## BaSr2CaPt (P4/mmm)
r2SCAN results
lightness in the CIE L*a*b* color space: 83
CIELAB a* (+ red, − green): -4
b* coordinate in CIELAB colour space: 33
chroma (C*ab): 33

## In2Pd9La (P4/mmm, tetragonal)
r2SCAN results
lightness in the CIE L*a*b* color space: 81
CIELAB a* (+ red, − green): -7
b* coordinate in CIELAB colour space: 4
chroma (C*ab): 8